formula & symmetry & system & experimental value & functional & remark & result \\
\hline
K$_{2}$PdAs$_{2}$(110) surface & Cmcm & - & - & RPBE & relaxed again to a volume 14% larger than its try's & ΔE_O (RPBE) 0.60 eV; CO adsorption energy (RPBE) -0.16 eV; RPBE adsorption energy of O relative to that of CO 0.76 eV \\
Hg8Cd7PdO16 & C2/m & - & - & HSE06 & - & calculated band gap E$_{g}$ 1.35 eV \\
YPdAu & Cmcm & (130) surface & - & PET-MAD & - & E$_{ads}$(CH$_{4}$, molecular) (MLIP energies and geometries) -0.36 eV \\
Ca$_{3}$Ni$_{8}$Pt & R$\bar{3}$m & neutral Pt monovacancy & - & r2SCAN & - & vacancy-induced change in total magnetic moment -0.05 Bohr magnetons \\
Rb2ZrTe3O12 & R-3m & - & - & r2SCAN & - & mass density 5.06 g/cm^3; energy above the lowest-energy combination of other phases -91 meV per atom; cohesion energy 4.44 eV per atom \\
brookite (TiO$_{2}$) & - & - & formation enthalpy = -941.8 kJ/mol, or -3.254 eV/atom (brookite, 298 K) & r²SCAN+rVV10 & - & E$_{f}$ -3.38 eV per atom \\
α-SnS & - & - & - & r²SCAN+rVV10 & - & net spin moment 0.00 μB per atom \\
Mg$_{5}$VO$_{6}$ & C2/m & start: r²SCAN & - & spin-polarised G0W0 from r²SCAN & - & energy of the lowest unoccupied d state above the CBM (G0W0 from r2SCAN) 1.46 eV \\